{"compound": "orthorhombic zirconium disilicide", "space_group": "Cmcm", "system": "freestanding nanowire (growth direction [001], diameter 1.32 nm), 30-atom Zr10Si20 repeat unit, axial transport at 300 K", "method": "PBEsol on rescaled r2SCAN geometries", "remark": "not checked against measurements", "ballistic conductance at E − E_F = -0.2 eV [G₀]": 5.01, "ballistic conductance at E − E_F = -0.1 eV [G₀]": 4.33, "ballistic conductance at E − E_F = +0.1 eV [G₀]": 5.52, "ballistic conductance at E − E_F = +0.2 eV [G₀]": 7.21}
{"compound": "Cu3Al", "space_group": "Pmmn", "system": "free-standing 0.49 nm diameter [001] nanowire, with the a axis shorter than b, 7 atoms per repeat, as Al2Cu5, 300 K, current along the wire", "method": "DFT-r2SCAN", "remark": "not checked against measurements; partly reconstructed from the ideal cut; magnetic here, unlike the bulk, perhaps spuriously; another spin state competes", "ballistic conductance [G₀]": 1.53, "specific ballistic conductance G_b/A [×10¹⁵ S/m²]": 0.629, "ratio of ballistic conductance per cross-sectional area to that of the bulk": 0.667, "conductivity normalised by its bulk value at the same constant τ": 0.795, "majority-spin fraction of the ballistic conductance [%]": 35}
{"compound": "tetragonal zirconium trialuminide", "space_group": "I4/mmm", "system": "freestanding nanowire (growth direction [110], diameter 1.36 nm), Strukturbericht D0₂₃, 48 atoms per translational repeat, stoichiometry Al36Zr12, at 300 K, longitudinal current", "method": "PBEsol + non-self-consistent spin-orbit coupling on rescaled r2SCAN geometries", "remark": "not checked against measurements; functionals differ widely on its moments; its moments gain little, and may vanish with more k-points; run without spin, though it may be magnetic", "ballistic conductance at E − E_F = -0.2 eV [G₀]": 4.75, "ballistic conductance at E − E_F = -0.1 eV [G₀]": 4.99, "ballistic conductance at E − E_F = +0.1 eV [G₀]": 7.09, "ballistic conductance at E − E_F = +0.2 eV [G₀]": 4.57}
{"compound": "hexagonal Al3Ir", "space_group": "P6_3/mmc", "system": "freestanding nanowire (growth direction [10-10], diameter 0.79 nm), 24-atom Al18Ir6 repeat unit, axial transport at 300 K", "method": "DFT-r2SCAN", "remark": "not checked against measurements", "ballistic conductance at E − E_F = -0.2 eV [G₀]": 4.32, "ballistic conductance at E − E_F = -0.1 eV [G₀]": 4.19, "ballistic conductance at E − E_F = +0.1 eV [G₀]": 2.64, "ballistic conductance at E − E_F = +0.2 eV [G₀]": 2.11}
{"compound": "tetragonal Al3Hf", "space_group": "I4/mmm", "system": "freestanding nanowire (growth direction [100], diameter 1.15 nm), Al3Ti-type (D022), 24 atoms per axial period, composition Al18Hf6, 300 K, transport along the wire", "method": "PBEsol + non-self-consistent spin-orbit coupling on rescaled r2SCAN geometries", "remark": "not checked against measurements; partly reconstructed from the ideal cut", "ballistic conductance [G₀]": 5.29, "specific ballistic conductance G_b/A [×10¹⁵ S/m²]": 0.395, "ratio of ballistic conductance per cross-sectional area to that of the bulk": 0.769, "conductivity normalised by its bulk value at the same constant τ": 0.279}
{"compound": "trigonal ditantalum nitride", "space_group": "P-3m1", "system": "freestanding nanowire (growth direction [0001], diameter 0.46 nm), 6-atom Ta4N2 repeat unit, axial transport at 300 K", "method": "DFT-r2SCAN", "remark": "not checked against measurements; magnetic here, unlike the bulk, perhaps spuriously; another spin state competes", "ballistic conductance at E − E_F = -0.2 eV [G₀]": 1.09, "ballistic conductance at E − E_F = -0.1 eV [G₀]": 1.71, "ballistic conductance at E − E_F = +0.1 eV [G₀]": 1.49, "ballistic conductance at E − E_F = +0.2 eV [G₀]": 1.30}
{"compound": "hexagonal tantalum disilicide", "space_group": "P6_222", "system": "freestanding nanowire (growth direction [10-10], diameter 0.97 nm), 42-atom Ta14Si28 repeat unit, axial transport at 300 K", "method": "PBEsol on rescaled r2SCAN geometries", "remark": "not checked against measurements; partly reconstructed from the ideal cut", "ballistic conductance [G₀]": 3.01, "specific ballistic conductance G_b/A [×10¹⁵ S/m²]": 0.321, "ratio of ballistic conductance per cross-sectional area to that of the bulk": 0.893, "conductivity normalised by its bulk value at the same constant τ": 0.512}